DFT results

a-InGaZnO (In:Ga:Zn = 3:2:1), O atom (bonded to 2 In and 1 Ga; to 2 In, 1 Ga and 1 Zn without the defect; 2.67 Å from the defect) at an O vacancy (charge 0; the missing O was bonded to 2 In and 1 Zn; nearest metals In at 1.6 Å, In at 2.3 Å, Ga at 2.8 Å, Zn at 2.9 Å and Ga at 3.4 Å) | HSE06 on r2SCAN geometries (remark: such values missed their lab check; a learned potential made the glass; the sign means little, as η is near 1) | ¹⁷O QCC (C_Q): 4.24 MHz
Ta(110) (clean surface), O atom (bonded to H and C, and to 2 Ta of the surface) of intact adsorbed MeOH, areal coverage of 0.81 per square nanometer | RPBE ΔSCF on r2SCAN+rVV10 geometries (remark: not checked against measurements; at best metastable, as a reacted form is lower) | core-level O 1s binding-energy shift (relative to O bonded to H and C in gaseous MeOH, after adding the adsorbate-free surface's work function): -0.65 eV
ring opening of adsorbed cyclo[CCHCHCHCH] to adsorbed CHCHCHCHC on the mixed Al/Ir-terminated IrAl(110) surface | RPBE//rev-vdW-DF2 | activation energy (Ea) relative to the adsorbed reactant state: 1.01 eV
defect complex of an oxygen vacancy and an added fluorine atom near the a-HfO₂/a-InGa₃Zn₂O₈ heterointerface, 6.3 Å into the a-InGa₃Zn₂O₈ from interface 1 | HSE (remark: one site in one model; shallow levels aren't counted; includes a wider rearrangement of the stack) | stable charge state q for any EF in the a-InGa₃Zn₂O₈ gap: 1 e